Cs2SCl4IBr [I4mm] was studied in HSE06, where its computed smallest direct gap equals 2.397 eV.
Within vdW-DF3-opt2, TaNbW8Mo2 [Cm] (remark: doubtful: it includes the strain energy of another functional's geometry) is found to have a formation energy of -0.07 eV per atom.
TiRh4Zn2Ga [P4/mmm] was studied in LDA+SOC, where its density of states within about 0.2 eV of the Fermi level equals 0.221 states/eV per atom.
Within r2SCAN+SOC, LaCuAl<sub>5</sub> [P4/mmm] is found to have a formation energy of -0.22 eV per atom.
Within optB86b-vdW, TiNbMo [Imma] is found to have a computed band gap of 0.00 eV.
SrNi<sub>2</sub>Si<sub>2</sub>N [I4/mmm] (uniaxial [100] strain of +3%, laterally clamped) was studied in r2SCAN-L, where its density of states within about 0.2 eV of the Fermi level equals 0.349 states/eV per atom, its energy relative to the unstrained cell equals 6.665 meV/atom and its uniaxial stress, positive in tension equals 5.109 GPa.
magnesium telluride [P4/nmm] was studied in M05-2X, where its computed band gap equals 4.78 eV. When MgTe (phase not stated) is measured, the band gap is 3.5 eV (approximate).
BeCdHgSe<sub>3</sub> [P3m1] was studied in PBEsol (remark: without LO-TO splitting), where its highest zone-center phonon frequency equals 518 cm⁻¹.